DFT results

| Crystal | Space group | System | Method | Remark | E_vac − E_CBM [eV] | expt. |
|---|---|---|---|---|---|---|
| monoclinic ZrO2 | P21/c | (010) surface, 7.8 Å film | HSE06 hybrid DFT | doubtful: the cell's symmetry or starting geometry may have kept it from a lower structure | 1.44 | ZrO2 (phase not stated): electron affinity = 2.5 eV |
| marcasite-type osmium diphosphide(010) | - | 5.9 Å thin film | WC | - | 4.93 | - |
| WSeTe | No. 186 | free-standing 2D crystal, 2L | DFT (PBE) | doubtful | 3.13 | - |
| HZO (HfZrO4) | No. 11 | (010) surface, 5.4 Å thin film | DFT (PBEsol) | - | 2.95 | - |